Calculated properties

Within HSEsol, double half-Heusler Ti2Ni2InSb is found to have a hole mass (harmonic mean over directions) of 0.788 m_e.
Within MS-PBEl, the (110) Ba8Au2P surface [C2/m, monoclinic] (15.9 Å slab) is found to have a density of states within about 0.2 eV of the Fermi level of 1.039 states/eV per atom.
Within PBEsol+DMFT, a neutral Ga vacancy in Mn6FeGaN2 [Fm-3m] (40-atom cell) is found to have a largest lasting moment of a d shell in the paramagnet of 3.274 μB and a largest instantaneous moment of a d shell of 3.502 μB.
The (100) surface of Mg2ZnN2 [I4/mmm] (6.3 Å film) was studied in r2SCAN, where its mean distance to the nearest neighbour equals 1.887 Å, its distance between the film's outermost nuclei equals 4.889 Å and its shortest distance between two atoms equals 1.787 Å.
Within rVV10, an ultrathin sheet of LuScS2Br2 [Pmm2, orthorhombic] (1-layer-thick film) is found to have a cleavage energy of 0.28 J/m2.
hexagonal MoTe2 was studied in vdW-DF-cx, where its calculated widest gap near the Fermi level equals 0.763 eV and its calculated gap between filled and empty levels equals 0.763 eV. Experimentally, it has a band gap of 1.0 eV (2H, bulk, indirect).
the (110) La4Ag3Cu surface [P4/mmm, tetragonal] (10.5 Å slab) was studied in r2SCAN, where its work function equals 2.83 eV.
the (0001) BaMg3 surface [P63/mmc, hexagonal] (5.4 Å slab) was studied in HSE06, where its ionization energy equals 2.61 eV.
Within r2SCAN, Rh3Pd [P4/mmm, tetragonal] is found to have a density of states within about 0.2 eV of the Fermi level of 1.437 states/eV per atom and a mean Fermi velocity of 3.672 10⁵ m/s.
The point defect P(O) (site 1 of 2) in Rh2O3(II)-type Al2O3 (sublattice concentration 1/24) was studied in r2SCAN, where its net spin moment of the cell equals 1 μB and its largest spin moment on one atom equals 0.372 μB.
Within PBEsol, TiMn4Sn [F-43m] is found to have a density of states within about 0.4 eV of the Fermi level of 1.205 states/eV per atom, a spin polarisation near the Fermi level of 30.93 % and a largest spin moment on one atom of 0.763 μB.
Mg substituting for In in Ba2In2O5 [C2/m] (1 in 8) was studied in r2SCAN+rVV10, where its net spin moment of the cell equals 1 μB and its largest spin moment on one atom equals 0.730 μB.
Within SCAN+rVV10, the (11-20) ordered LiBa0.5Ca0.5P surface [P-3m1, trigonal] (8.8 Å slab) (remark: doubtful: it includes the strain energy of another functional's geometry) is found to have a surface energy of 0.83 J/m2.
Within PBEsol+DMFT, ordered MnP0.25Sb0.5As0.25 [Pm, monoclinic] is found to have a largest lasting moment of a d shell in the paramagnet of 2.170 μB and a largest instantaneous moment of a d shell of 2.706 μB.
Within PBEsol, the (100) SmCu2Sn2 surface [P4/nmm, tetragonal] (4.4 Å slab) is found to have a mean distance to the nearest neighbour of 2.656 Å, a distance between the film's outermost nuclei of 3.012 Å and a shortest distance between two atoms of 2.572 Å.
Rb2Sr4Bi2O9F [Cm, monoclinic] (two solute atoms far from each other) was studied in TPSSh (remark: doubtful: it includes the strain energy of another functional's geometry), where its interaction energy of the pair (negative for attraction) equals -1.761 eV.
the (10-10) In2Ga4As3Sb3 surface [P31m, trigonal] (19.1 Å slab) was studied in HISS+SOC, where its calculated smallest direct gap equals 0.980 eV.
Within HSE12, the (100) surface of InB4Sb5 [Imm2] (3.7 Å film) is found to have a calculated smallest direct gap of 1.832 eV.
The point defect K(Sr) in tetragonal SrMoO4 (sublattice concentration 1/8) was studied in LDA (remark: doubtful), where its net spin moment of the cell equals 0.006 μB and its largest spin moment on one atom equals 0.000 μB.
Within MS-PBEl, the (101) SrRh2Sn2 surface [I4/mmm, tetragonal] (4.1 Å slab) is found to have a work function of 4.31 eV.
Within r2SCAN, the (10-10) TiTaAl surface [P63/mmc, hexagonal] (15.8 Å slab) is found to have a mean distance to the nearest neighbour of 2.652 Å, a distance between the film's outermost nuclei of 14.51 Å and a shortest distance between two atoms of 2.618 Å.
CaPtH4 [Immm] was studied in GLLB-SC, where its hole mass (harmonic mean over directions) equals 0.779 m_e.
Zn2HfSiO6 [R3, rhombohedral] was studied in MACE-MPA-0 (machine-learned potential), where its bulk modulus equals 205 GPa.
melilite-type K2CoV2O7 was studied in LDA+U, where its largest spin moment on one atom equals 2.613 μB.
Within GW (G0W0@PBEsol), the (100) Ga4AlN3P2 surface [C2, monoclinic] (7.7 Å slab) (remark: doubtful: the cells may differ in a second way, such as a distortion that only some of them made, so their differences needn't come from the stated change) is found to have a calculated band gap of 1.68 eV.
Within r2SCAN+D3(BJ), the point defect Br(Cl) (site 2 of 2) in Ti2HgCl4 [C2/m, monoclinic] (doped with 6.25% bromine) (remark: doubtful) is found to have a lattice constant a of 18.46 Å.
Within r2SCAN+D3(BJ)-ATM, a sheet of YZnPS [R-3m] (2 layers) is found to have an electron affinity of 5.07 eV.
Within MGGAC, Zr2TaSnSe8 [Pm, monoclinic] is found to have a density of states within about 0.4 eV of the Fermi level of 0.231 states/eV per atom.
the (010) Sr5AgO6 surface [C2/m, monoclinic] (15.8 Å slab) was studied in PBEsol, where its density of states within about 0.2 eV of the Fermi level equals 0.260 states/eV per atom.
The point defect P(Te) (next to 2 Cd, 1 Mg and 1 Zn) in ordered Mg0.5Cd0.25Zn0.25Te [Cm, monoclinic] (sublattice concentration 1/16) was studied in PBEsol, where its calculated widest gap near the Fermi level equals 1.326 eV and its calculated gap between filled and empty levels equals 0.000 eV.
The point defect Se(Te)^0 (site 1 of 3) in Pt3SSe2Te3 [Cm, monoclinic] (calculated in a cell of 27 atoms) was studied in HISS, where its density of states within about 0.4 eV of the Fermi level equals 0.147 states/eV per atom.
Within HSE06, the point defect Zr(Y) in YNi5B2 [Immm, orthorhombic] (sublattice concentration 1/4) is found to have a density of states within about 0.4 eV of the Fermi level of 0.331 states/eV per atom.